| Crystal | Symmetry | System | Theory | Remark | Result |
|---|---|---|---|---|---|
| scheelite ThGeO4 | - | - | DFT (r2SCAN) | - | hole effective mass in the heaviest direction 4.68 m₀; energy separation between the highest and second-highest valence bands at the VBM k-point 0.00 eV; minimum interband spacing to the next-higher band over near-edge electron states 0.75 eV; closest approach in energy of the top valence band to the next lower band around the VBM 0.00 eV; absolute CBM offset between spin channels 0.00 eV; splitting between the spin-up and spin-down valence band maxima 0.00 eV |
| MgHCl | P4/nmm, tetragonal | - | DFT (LDA) | - | TDDFT absorption depth at 30.4 nm 317.3 nm; TDDFT absorption depth at 58.4 nm 19.9 nm; TDDFT reflectance at 30.4 nm 0.18 %; TDDFT reflectance at 58.4 nm 5.6 %; 1/e absorption depth at 30.4 nm normalised to that at 58.4 nm 16.0 |
| La4Ac | R-3m | - | PBEsol with the coupling to phonons | - | Sommerfeld coefficient 38.35 mJ/(mol K²) |
| NiOsSb4 | P2_1/c, monoclinic | - | DFT (r2SCAN) | - | formation energy -0.08 eV atom⁻¹ |
| SO2 | P4_12_12, tetragonal | - | r²SCAN+rVV10 | - | formation energy -1.06 eV atom⁻¹ |
| CsHTe·H2O | Cm, monoclinic | - | DFT (r2SCAN) | - | formation energy -0.84 eV atom⁻¹ |
| normal spinel Mg2TiO4 | Fd-3m | temperature: 300 | DFT (r2SCAN) | - | largest eigenvalue of κ_lat (r2SCAN, phonon BTE, T = 300 K) 28.19 W/m-K; lattice contribution to the thermal conductivity at 300 K (directional average, single isotope per element, r2SCAN + BTE) 28.84 W/m-K; four-phonon scattering fraction for heat-carrying modes at 300 K from the Boltzmann transport equation with r2SCAN 4 %; r2SCAN BTE mean free path Λ_50 at 50% thermal conductivity accumulation at 300 K 66.7 nm |
| CsCu2I3 | Cmcm, orthorhombic | - | a calculation of effective masses (r²SCAN on HSE06's structure, without spin-orbit coupling) | - | lowest hole effective mass in any crystal direction 4.70 m₀; hole effective mass in the heaviest direction 15.56 m₀; energy separation between the highest and second-highest valence bands at the VBM k-point 0.08 eV; minimum interband spacing to the next-higher band over near-edge electron states 0.62 eV; closest approach in energy of the top valence band to the next lower band around the VBM 0.01 eV; direction-averaged effective mass of electrons or holes, whichever is heavier (r2SCAN) 7.96 m₀ |
| AgHg2AlSe4 | I-42m, tetragonal | - | r²SCAN+D4 | - | average volume per atom 26.7 Å³/atom |
| Sc2(CN2)3 | P6/mmm, hexagonal | - | DFT (r2SCAN) | - | calculated density 2.11 g/cm3; cohesion energy 6.24 eV atom⁻¹ |
| Sr2O(CN2) | R-3m, rhombohedral | - | DFT (r2SCAN) | - | average volume per atom 16.9 Å³/atom |
| ZrSiPo | P4/nmm, tetragonal | - | rev-vdW-DF2 | - | average volume per atom 23.9 Å³/atom |
| phenacite-type Ge3N4 | - | - | DFT (r2SCAN) | - | average volume per atom 12.3 Å³/atom |
| AuTh2N2 | P-3m1, trigonal | - | DFT (r2SCAN) | - | total magnetic moment per atom 0.00 μ_B/atom |
| La2In | Cmmm, orthorhombic | - | DFT (r2SCAN) | - | calculated density 6.71 g/cm3; energy relative to competing phases 65 meV atom⁻¹; cohesion energy 3.85 eV atom⁻¹; total DOS at the Fermi energy 1.36 per eV per atom |
| Cd3Sc2Ge3O12 | Ia-3d, cubic | - | DFT (r2SCAN) | without LO-TO splitting | highest optical phonon frequency at Γ 827 cm-1 |